DFT results

compound	space group	method	result
Mg2Pd5Zn	No. 55	r²SCAN	mean Bader charge (Mg) 1.61 e; mean Bader charge (Pd) -0.72 e; mean Bader charge (Zn) 0.39 e
Co5MgO28P8	No. 2	r2SCAN+U	nearest neighbours (P–O) 1.48 Å; nearest neighbours (Co–O) 1.82 Å; nearest neighbours (Mg–O) 1.98 Å
CrTa2O5N	P1	r2SCAN+U	electron density of states mass 1.4 m_e; effective density of conduction states at 300 K 4e+19 per cm³; distance to the next conduction band of its spin 0.11 eV; hole mass 8.1 m_e; hole density of states mass 7.0 m_e; effective density of valence states at 300 K 4.6e+20 per cm³
CaPd9Ti2	No. 123	r²SCAN	absorption of a small sphere in water (400 to 700 nm) 9.9 μm²/μm³; absorption of a small sphere in water (700 to 1350 nm) 2.2 μm²/μm³
BaO2Pu	No. 166	r2SCAN+U	interband ε2 (3 eV) 2.3; interband ε2 (5 eV) 1.8
AuGa3Sr2	No. 187	r²SCAN	hydrostatic bulk modulus 44.5 GPa
Cs3S4V	No. 62	r2SCAN+rVV10	mean Bader charge (Cs) 0.81 e; mean Bader charge (V) 1.62 e; mean Bader charge (S) -1.01 e
AuCa6Pd5	No. 71	r²SCAN	states at the Fermi level per eV per atom of its element (Ca 3d) 0.20; states at the Fermi level per eV per atom of its element (Pd 4d) 0.084; states at the Fermi level per eV per atom of its element (Au 5d) 0.035
CaO12P4V	No. 15	r2SCAN+U shifted to the HSE06 gap	onset of direct absorption at 1 per μm 4.80 eV; theoretical onset above band gap 0.85 eV; onset of direct absorption at 10 per μm 8.58 eV; direct absorption at 589 nm 0.00 per μm; efficiency of an ideal solar cell 0.5 μm thick by direct absorption 0.0 %
BaAg5Se4	Immm	r2SCAN+rVV10	interband ε2 (3 eV) 4.3; interband ε2 (5 eV) 7.3
CuAuO2	C2/m	r²SCAN	quadrupole coupling size (O) 5.59 MHz; highest NQR line (O) 1.58 MHz
Ru3Ta	No. 139	r²SCAN	states at Fermi level with spin-orbit coupling 0.98 per eV per atom; cohesive energy with spin-orbit coupling 6.64 eV/atom
BrCl6Cs2Nb	No. 2	r2SCAN+rVV10 shifted to the HSE06 gap	refractive index at 589 nm (at 49° from c) 0.95; refractive index at 589 nm (at 26° from b) 1.43; refractive index at 589 nm (at 18° from a) 2.02
B3Ge2Ni8	No. 59	r²SCAN	mean Bader basin volume (Ni) 10.1 Å³; mean Bader basin volume (Ge) 13.3 Å³; mean Bader basin volume (B) 6.8 Å³
C6H8N2O6	No. 2	r2SCAN + spin-orbit coupling	valence spin splitting 0.00 meV; valence spin splitting coefficient α 0.00 eV Å; conduction spin splitting 0.00 meV; conduction spin splitting coefficient α 0.00 eV Å
BiNiTe	No. 31	r²SCAN	interband ε2 (0.5 eV) 55; interband ε2 (0.75 eV) 29; interband ε2 (1 eV) 26; interband ε2 (1.25 eV) 29; interband ε2 (1.5 eV) 36; interband ε2 (2 eV) 26